CsNaNi₄As₄ (space group #123) | r2SCAN | heat of formation -0.42 eV per atom
KMnP (space group P4/nmm) | r2SCAN+rVV10 | crystal density 3.11 g/cc | energy relative to competing phases -137 meV atom⁻¹ | cohesive energy per atom 3.34 eV per atom
ordered Ga₀.₅Al₀.₅Sb (space group #115) | HSE06 | calculated smallest valence-to-conduction band separation at the same k-point 1.22 eV | crystal density 4.85 g/cc | energy relative to competing phases 4 meV atom⁻¹
BaC₄O₄ (space group #12) | r2SCAN | ion-clamped dielectric constant 3.14
InSnCl₃ (space group #62) | r2SCAN+rVV10 | calculated E_gap 2.94 eV
austenitic Ni₂MnGa | r2SCAN | calculated E_gap 0.00 eV [observed: Ni2MnGa (phase not stated): band gap 0 eV (metallic, no gap)]
SnNb₂O₆ (space group #147) | r2SCAN | heat of formation -2.50 eV per atom
LiTi₆Nb₃O₂₀ (space group #35) | r2SCAN | calculated Kane energy parameter of the lowest vertical band-to-band transition 0.00 eV